Q: What does an independent-particle absorption spectrum (r2SCAN, shifted to HSE06's gap) give for AsCaLi (space group Pnma)?
A: The long-wavelength birefringence in the independent-particle approximation is 0.032, the spread in the absorption edge across light polarizations is 0.39 eV, the long-wavelength refractive index (IPA) is 2.78, the independent-particle electronic dielectric constant is 7.73, the photovoltaic efficiency limit for an absorber thickness of 50 nm is 6.0 % and the theoretical absorption onset relative to the band gap is 0.54 eV.

Task: estimate the r2SCAN with independent particles and HSE06's gap, at long wavelengths result for Cd₃STe₂ (space group Cc).
Answer: long-wavelength birefringence in the independent-particle approximation 0.002 and long-wavelength refractive index (IPA) 2.58

Task: estimate the r2SCAN with independent particles and HSE06's gap, at long wavelengths result for Sc2Mo3O12 (space group Pbcn).
Answer: long-wavelength birefringence in the independent-particle approximation 0.010 and long-wavelength refractive index (IPA) 1.86

When CdS (F-43m) is measured, the refractive index is 2.5 (hawleyite, at 589 nm). When CdS (P63mc) is measured, the size of the birefringence is 0.018 (single crystal, at 650 nm).
Q: What does r2SCAN with independent particles and G0W0's gap, at long wavelengths give for zinc-blende CdS (space group F-43m)?
A: The long-wavelength birefringence in the independent-particle approximation is 0.000 and the long-wavelength refractive index (IPA) is 2.26.